Computed values

MACE-MPA-0 (machine-learned potential) predicts that TiRu6Si5 (space group Cmmm) (-1% uniaxial strain along [010]) has a strain energy per atom of 1.292 meV per atom and a uniaxial stress (tension positive) of -3.218 GPa.
HSE12s predicts that Fe5Pt4Ni (space group P4/mmm) (+0.75% uniaxial strain along [001]) has a net magnetization of 1.89 Bohr magnetons per atom.